Calculated properties

Within RPBE, interstitial O at the Σ17 (1 $\bar{5}$ 5)/($\bar{7}$ $\bar{1}$ 1) asymmetric grain boundary (61.9°) in fluorite CoSi$_{2}$ (site ranked 41 of 77 from the most stable by a learned potential, 0.99 solute atoms per nm²) (remark: not checked against measurements; may depend on the cell's size) is found to have a segregation energy relative to the most stable site in bulk CoSi$_{2}$ (negative if bound) of 0.24 eV.